DFT results

* γ-Nb$_{4}$N$_{3}$, -1.5% equibiaxial strain in (110): PBE lattice constant a 4.394 Å, lattice constant c 8.521 Å, density 8.354 g/cm³, mean distance to the nearest neighbour 2.151 Å, shortest distance from N to its first shell of neighbours 2.130 Å, longest distance from N to its first shell of neighbours 2.197 Å [observed: unstrained Nb4N3 (γ, I4/mmm): a = 4.386, c = 8.683 Å; unstrained NbN0.75 (alloy, γ, I4/mmm): density 8.32 g/cm³ (pycnometric)]
* YAlSe$_{3}$ (space group R32, No. 155), -2% equibiaxial strain in (0001): PBEsol lattice constant a 6.656 Å, lattice constant c 18.54 Å, density 4.941 g/cm³, mean distance to the nearest neighbour 2.608 Å, shortest distance from Al to its first shell of neighbours 2.564 Å, longest distance from Al to its first shell of neighbours 2.601 Å